Simulation summary

reduced-density amorphous InGaZnO₄ (ρ = 4.75 g cm⁻³), In atom (bonded to 5 O; to 6 O without the defect; 2.56 Å from the defect) at an O vacancy holding two H (charge +2; as one H on metal and a hydroxyl; the missing O was bonded to 2 In, 1 Ga and 1 Zn; nearest metals Ga at 1.9 Å, In at 2.2 Å, In at 2.6 Å, Zn at 2.6 Å and Zn at 3.5 Å) by r2SCAN (remark: such values missed their lab check, which had only other elements; a learned potential made the glass) → indium-115 quadrupolar coupling C_Q 252 MHz, electric field gradient asymmetry parameter 0.34